rock-salt InN(110) surface, film 9.8 angstroms in thickness / revPBE / density of states within about 0.2 eV of the Fermi level: 0.140 states/eV per atom